Calculated properties

Compound; Symmetry; Case; Method; Remark; Result
hydroxylated α-Al2O3(0001), with 15.3 bridging OH per nm²; -; "reaction O-H* + O-Mg(OH)* → (O)2Mg* + H2O (condensation; following O-H* + MgCp2 → O-Mg(C5H5)* + CpH and then O-Mg(C5H5)* + H2O → O-Mg(OH)* + CpH; the grafted Mg is bonded to one O and two OH of the surface), 1.37 nm² cell"; transition-state theory on r2SCAN+rVV10; "not checked against measurements; the products lie above the transition state"; "log₁₀(k/s⁻¹) for barrier crossing at 100 °C 9.8; log₁₀(k/s⁻¹) for barrier crossing at 200 °C 10.4; log₁₀(k/s⁻¹) for barrier crossing at 300 °C 10.8; log₁₀(k/s⁻¹) for barrier crossing at 400 °C 11.1"
indium zinc oxide (amorphous, 5 In per 1 Zn); -; "O atom (bonded to 4 In; 3.32 Å from the defect) at an O vacancy holding one H (charge +1; as H on metal; the missing O was bonded to 3 In; nearest metals In at 2.0 Å, In at 2.0 Å, In at 2.2 Å, Zn at 3.3 Å and In at 3.6 Å)"; r2SCAN meta-GGA; "such values missed their lab check; a learned potential made the glass"; "C_Q (e²qQ/h) of ¹⁷O 3.06 MHz; EFG asymmetry parameter η 0.66"
the aqueous cleavage of the Ge-O bond of Ge(SiH3)3-OH (a cluster model of SiGe) by HF; -; 3 further explicit waters, etchant at 1 mol/L, direct path with no adduct; PBE0-D3(BJ)/SMD//B3LYP-D4; this method missed its lab check; "relative Gibbs energy of the pre-reactive complex (25 °C, separated reactants as zero) 13.1 kJ mol⁻¹; G(TS) − G(separated reactants) for Ge–F bond making, Ge–O bond breaking and 4 H transfers at 25 °C 68.5 kJ mol⁻¹; Gibbs free energy of the product complex relative to the separated reactants at 25 °C 10.7 kJ mol⁻¹"
unmodified RuAl (110) surface; -; ordered monolayer of the phosphonic acid C11H25O4P (R-PO(OH)2 → RPO3H* + ½ H2, R = 11-hydroxyundecyl); BEEF-vdW on rev-vdW-DF2 geometries; "not checked against measurements; r2SCAN+rVV10's magnetism here may be an artefact; a small difference, which magnifies errors"; ΔE per added molecule (3.19 → 3.99 molecules/nm², ΔE < 0 favorable) -1.7 eV
magnesium oxide; -; vacancy–Ti complex (Va_{Mg}–Ti_{Mg}), charge 0, atom: O with 1 Ti at 2.00 Å and 5 Mg at 2.14 to 2.25 Å, 2.0 Å from the defect; r2SCAN ΔSCF; such values missed their lab check; "ΔE_B(O 1s) relative to the perfect crystal 0.67 eV; O 1s initial-state CLS vs. defect-free bulk 1.09 eV; final-state term of the O 1s CLS (referenced to the defect-free bulk) -0.42 eV"
HI* dissociation into H* and I* on CH2CHCH2-covered Ru(0001) (CH2CHCH2 coverage 2.9 nm⁻²); -; 1.02 nm² of surface per periodic cell; optB88-vdW//rev-vdW-DF2; the same calculation in rev-vdW-DF2 missed its lab check on clean surfaces' barriers; "forward activation barrier from the adsorbed reactant 0.05 eV; reverse E_a relative to isolated adsorbed products 2.35 eV"
amorphous indium gallium zinc oxide with an atomic ratio of In:Ga:Zn = 2:1:2; -; "O atom (bonded to 2 Ga and 1 Zn; to 1 In, 2 Ga and 1 Zn without the defect; 3.30 Å from the defect) at interstitial H (charge -1; as a hydroxyl; nearest metals Zn at 2.3 Å, Zn at 2.4 Å, In at 2.4 Å, Zn at 2.5 Å and Ga at 3.3 Å)"; LAK on r2SCAN geometries; "such values missed their lab check; a learned potential made the glass; it may ionize in a larger cell; metals trap two of the electrons, and in HSE06 such forms are almost never as stable as charge +1"; C_Q (e²qQ/h) of ¹⁷O 4.86 MHz
α-phase Ga2O3 (space group R-3c) with 4.17% of the O atoms replaced by Cl (2.6×10²¹ cm⁻³); -; periodic dopants in charge state q = 0, undoped lattice parameters from r2SCAN, w/o SOC; TASK on r2SCAN geometries; the same calculation in HSE06 missed its lab check; "Drude effective mass of the dopant-free host with as many conduction electrons, modelled with rigid bands 0.539 m0; bare plasma frequency ω_p of the pristine host under rigid-band n-type doping to the same carrier density 2.57 eV"
amorphous SiO2 with 4.1 OH per nm²; -; etch step (*O)3Si(OH) + HF(g) + H2O(g) → (*O)2SiF(OH) + *OH + H2O(g) (HF breaking the Si-O back bond, with H2O as the proton's relay), at a site where one Si atom starts bonded to O at 1.60, O at 1.63, O at 1.64, O at 1.64 Å, 1.45 nm² cell; transition-state theory on rev-vdW-DF2//r2SCAN+rVV10; "r2SCAN+rVV10 missed its lab check on barriers; a higher saddle may lie on the way; one patch of a glass that a learned potential made; one site of one small amorphous model; the products lie above the transition state; the surface is metastable, as it has a lower form"; "log10 k_ads→TS (s⁻¹) at 25 °C, adsorbed state as reactant -5.8; log10 k_ads→TS (s⁻¹) at 250 °C, adsorbed state as reactant 2.1; log10 k_ads→TS (s⁻¹) at 600 °C, adsorbed state as reactant 6.3"
aluminum nitride; -; vacancy–S complex (Va_{Al}–S_{N}), charge 0, spin 1, about Cs symmetry, nucleus: S with 3 Al at 2.25 Å, part of the defect, 2.98 Å from the atom with the most spin; PBEsol on HSE06 geometries; -; "e²Qq/h of ³³S 4.25 MHz; site spin magnetisation (Voronoi-cell integration) 0.102 electrons"
(2×1)-reconstructed Ge(100) surface with each dimer atom capped by a single H; -; etch step (*Ge)2(*GeH)Ge• + PF5(g) → (*Ge)2(*GeH)GeF + PF4(g) (the dangling bond taking F from PF5), computational cell spanning 1.28 nm² in the surface plane; r2SCAN+rVV10; "a state is metallic, and so sensitive to the k-mesh; other bonds change too"; "Ge-F distance at the transition state (a bond that the reaction forms) 2.18 Å; scissile F–P bond length in the transition structure 2.43 angstrom"
reaction AlH3(N(CH3)3)* → AlH3* + N(CH3)3* on Al/Sc-terminated Al3Sc(111) precovered with 3.0 (Cp) per nm²; -; 2.03 nm² of surface per periodic cell; optB88-vdW//rev-vdW-DF2; "the same calculation in rev-vdW-DF2 missed its lab check on clean surfaces' barriers; may include a further rebuilding of the surface; no saddle was found on the path; the clean surface's cell may differ in width"; peak energy shift ΔE_peak vs. the clean surface (proposed path, gas-referenced energies) 0.15 eV
amorphous HfO2 on an amorphous Al2O3 substrate; -; "O atom (bonded to 3 Al at 1.75 to 1.95 Å; 2.4 Å from the defect's centre; 4.5 Å into the amorphous Al2O3 from the other interface) at interstitial H (charge -1; 4.7 Å into the amorphous Al2O3 from the interface) in a stack"; PBEsol ΔSCF on HSE06 geometries; "atoms' shifts narrowly missed their lab check; one small model of the interface"; "change in the same atom's O 1s binding energy on introducing the defect 0.15 eV; initial-state part of the defect-induced O 1s BE shift (same atom, with vs. without the defect) 0.13 eV; final-state component of the O 1s CLS vs. the same atom in the defect-free cell 0.02 eV"
HfO2 (amorphous, surface OH: 6.7 nm⁻²); -; loss peak (mostly the bend of OH bonded to two Hf) in the infrared difference spectrum (after less before, reacting groups only, field normal to the surface, 20 cm-1 line width) of the step O-HfCl3* + H2O → O-HfCl2(OH)* + HCl (earlier: HfCl4 binds at O-H and loses Cl as HCl), cell covering 1.2 square nanometres; r2SCAN+rVV10; "not checked against measurements; one small patch, and a learned potential made the glass; the product may have lower forms"; IR intensity loss per cell (equivalent single line of the same peak height) 4.8 km/mol
PbZrO3; Pbam; Mo on Zr's site; r2SCAN with HSE06 band edges; such peaks were too low in GaN; PL peak position for radiative hole capture by the +1 charge state 1.33 eV
bare Ti(0001); -; "C atom (in C6H5CoO; bonded to O and Co, and to 3 Ti of the surface) of the adsorbed product of the step CoCp(CO)2 → Co(C5H5)(CO)* + CO*, coverage 0.84 per nm²"; PBEsol ΔSCF on r2SCAN+rVV10 geometries; "not checked against measurements; the product may have lower forms"; vacuum-referenced C 1s binding-energy shift ΔE_b (adsorbate-free work function φ added) from C attached to O and Co in gaseous (η⁵-C₅H₅)Co(CO)₂ -4.10 eV
amorphous indium gallium zinc oxide with an atomic ratio of In:Ga:Zn = 5:1:6; -; "Zn atom (bonded to 4 O and 1 H; to 5 O without the defect; 1.93 Å from the defect) at interstitial H (charge -1; as H on metal; nearest metals Zn at 1.7 Å, Zn at 1.9 Å, In at 2.3 Å, Zn at 2.5 Å and Zn at 3.1 Å)"; r2SCAN meta-GGA; "such values missed their lab check; a learned potential made the glass; usually not the lowest form at this charge; includes a lasting rearrangement of the glass"; "⁶⁷Zn NMR quadrupolar coupling parameter C_Q -34.0 MHz; EFG asymmetry parameter η 0.88"
ZrO2(-111) (monoclinic, clean surface); -; "band of the rock of CH3 bonded to Si (the higher in wavenumber of 2 such; 3 modes per cell) at the reacting site after the step SiMe3(NMe2) → SiMe3* + NMe2*, cell covering 1.3 square nanometres"; r2SCAN+rVV10; "such values missed their lab check in r2SCAN+rVV10; the product may have lower forms"; "intensity-weighted centroid of the harmonic frequencies 846 cm^-1; vibrational wavenumber in the harmonic approximation with hydrogen exchanged for deuterium 732 cm^-1"
aqueous conversion of [Ti(C4H5O6)(OH)2(H2O)2]⁺ (octahedral, singlet, ligand bound by 1 alcohol O and 1 alcohol OH, protonated at carboxyl O ×2 and coordinated alcohol O) to [Ti(C4H4O6)(OH)(H2O)3]⁺ (octahedral, singlet, ligand bound by 1 alcohol O and 1 carboxyl O, protonated at alcohol O and carboxyl O); -; "balanced by liquid water; ligand, in any protonation state: L-tartrate"; ωB97M-V/SMD//B3LYP-D4 with 12 explicit outer waters and a learned potential's vibrations; "not checked against measurements; unsure by about 10 kJ/mol"; standard free energy change ΔG° at 25 °C 10.0 kJ mol⁻¹
bare Ir(111); -; Cl atom (bonded to W) of intact adsorbed WCl5, coverage 0.98 per nm²; r2SCAN ΔSCF on r2SCAN+rVV10 geometries; "not checked against measurements; a charge-transfer final state, so the main line may lie higher"; "Cl 2p3/2 BE shift (after adding the work function of the surface without adsorbates, reference: Cl attached to H in HCl vapor) -4.27 eV; Cl 2p3/2 BE shift due to final-state effects, referenced to Cl bound to H in HCl vapor (WF of the adsorbate-free surface added to the BE) -3.84 eV"
RP-phase Sr4Ti3O10 co-doped with 2 La and 2 Na at the Sr site per 2 f.u.; -; lowest arrangement found, stress-free, space group Pc, the ideal Ruddlesden-Popper cell's axes a ≤ b; DFT (PBEsol); "not checked against measurements; the Ruddlesden-Popper cell can't hold tilts that may lower it; the cell is polar, so this may be a frozen ferroelectric's response; its symmetry isn't settled; includes local shifts around the defects"; ionic polarization calculated from formal charges 4.6 μC/cm2
Al2O3-covered Al0.25Ga0.75N(0001); -; "O atom (bonded to 2 Al at 1.82 to 1.86 Å and 1 Ga at 2.06 Å; 2.8 Å from the defect's centre; 0.8 Å into the amorphous Al2O3 from the interface at the Ga face (0001) of Al0.25Ga0.75N) at an N vacancy with added F (charge 0; 0.6 Å into the Al0.25Ga0.75N from the interface at the Ga face (0001) of Al0.25Ga0.75N) in a stack"; HSE06 hybrid DFT; "one small model of the interface; the glass has partly ordered"; IAO partial charge on O in the ground state -0.85 e
C_N near the Al2O3/GaN(0001) interface; -; d = 1.5 Å into GaN, interface 1: Ga-polar GaN(0001)/Al2O3; TASK; "one site in one model; shallow levels aren't counted"; "energetically favoured charge state with E_F at the top of the GaN valence band 0.00 e; favored charge state under n-type-limit conditions, E_F = E_C of GaN -1 e"
amorphous ZrO2 on an amorphous Al2O3 substrate; -; "O atom (bonded to 1 Al at 1.82 Å and 2 Zr at 2.09 to 2.11 Å; 2.4 Å from the defect's centre; at the interface) at an O vacancy (charge +1; spin moment 1 μB; 1.8 Å into the amorphous ZrO2 from the interface) in a stack"; HSE06 ΔSCF; "atoms' shifts narrowly missed their lab check; one small model of the interface; the mean of any spin-split line"; ΔE_B(O 1s) referenced to the average line position inside the a-ZrO2 layer without the defect 0.76 eV